DFT results

We ran HSE06 on SnCl<sub>2</sub>F (#139) (remark: doubtful) and found that its hole mass (harmonic mean over directions) is 0.493 m_e.
We ran r2SCAN on beta-MoB (#63) ([010] axis strained uniaxially by -0.8%) (remark: doubtful: the k-mesh, or the interpolation on it, may be too coarse) and found that its density of states within about 0.2 eV of the Fermi level is 0.421 states/eV per atom and its mean Fermi velocity is 5.998 10⁵ m/s.